Computed values

Compound; Space group; System; Theory; Remark; Result
Au₂Pb₅; R3̄m, #166; at 0.5 GPa; r²SCAN-L; -; average DOS within approximately ±0.2 eV of the Fermi level 0.537 states/eV per atom
Be₆CdHgS₈; F4̄3m, #216; -; PBEsol; -; median optical transition energy 6.516 eV
Si2CN4; Aea2; -; PBEsol; -; volume 13.4 Å^3/atom
Nb₄Co; Ibam, #72; on the lattice of Zr4Co; r2SCAN; -; computed band gap 0.00 eV
Rh₄NiCu; P3m1, #156; -2.4% uniaxial strain along [0001], other dimensions held; r2SCAN; -; net magnetic moment μ 0.63 μB/atom
Ag₂Al₂S₃Te; C2, #5; -0.8% uniaxial strain along [001]; HSE06; doubtful; direction-averaged hole mass mh (harmonic mean) 1.447 m_0
FeCo₅Au₂N₂; I4/mmm, #139; -; v2-sregTM; -; "average DOS within approximately ±0.2 eV of the Fermi level 0.601 states/eV per atom; spin polarization near EF -56.80 %; maximum atom-resolved spin moment 2.357 μB"
zinc-blende manganese telluride; -; +1.5% biaxial strain in the (111) plane, other dimensions held; PBEsol+SOC; -; net magnetic moment μ 2.45 μB/atom
Al3PAs2; I-4m2; -; GFN1-xTB (tight binding); -; bulk modulus 68 GPa
Co₄CdIn₃; P4/mmm, #123; -; HSE06; -; "single-crystal elastic constant C33 225.6 GPa; single-crystal elastic constant C44 93.11 GPa; Hill-averaged Poisson ratio 0.270; longitudinal wave velocity of the polycrystalline aggregate 5.043 km/s; S-wave velocity of the polycrystalline material 2.831 km/s; Debye temperature derived from elastic moduli 383.9 K"
LaAg3O4; Pm-3n; -; PBEsol; -; "average DOS within approximately ±0.4 eV of the Fermi level 0.334 states/eV per atom; shear modulus (VRH average) 27.38 GPa; Hill-averaged Young's modulus 77.20 GPa; single-crystal elastic constant C11 202.0 GPa; single-crystal elastic constant C12 112.5 GPa; single-crystal elastic constant C44 19.48 GPa"
In₃Se₃S; R3̄m, #166; -; SevenNet-0 (machine-learned potential); -; volume 27.8 Å^3/atom
Fe₂Mn₅; Immm, #71; -; MACE-MPA-0 (machine-learned potential); -; minimum optical phonon frequency ω_min at the Γ point (imaginary modes negative) 62.13 cm^-1
Pd₅PbAs; P4/mmm, #123; -1.6% biaxial strain in the (001) plane; PBEsol; -; computed band gap 0.00 eV
CuSnBi; R-3m; at 1.5 GPa; HISS; -; volume 23.9 Å^3/atom
Mg5RhZn; P4/mmm; -; HSE06; -; average DOS within approximately ±0.2 eV of the Fermi level 0.370 states/eV per atom
Ti₅Mg₃; Cmmm, #65; -; PBEsol; -; bulk modulus 82 GPa
BaCd₂; Imma, #74; -; PBEsol; -; Debye temperature derived from elastic moduli 125.1 K
Pd₈Ga₆SnGe; R3, #146; -0.5% biaxial strain in the (0001) plane; BEEF-vdW; -; "average DOS within approximately ±0.4 eV of the Fermi level 0.238 states/eV per atom; strain energy Es 0.484 meV atom⁻¹; mean in-plane stress σ∥ (positive = tensile) -0.870 GPa"
FrRbMnF₅; Pmmm, #47; -; PBEsol; -; Debye temperature derived from elastic moduli 192.3 K
Ce₂Se₂BrCl; P4̄m2, #115; -; PBEsol; -; volume 24.2 Å^3/atom
Hf₃IrPdIn₃; P6̄, #174; -; r2SCAN; -; average DOS within approximately ±0.2 eV of the Fermi level 0.360 states/eV per atom
CdHgZn₆Te₈; Cm, #8; -1.5% uniaxial strain along [010]; PBEsol; -; computed band gap 0.57 eV
AuNCO; Cmcm, #63; at 8 GPa; r²SCAN+D3(BJ); doubtful; direction-averaged hole mass mh (harmonic mean) 0.563 m_0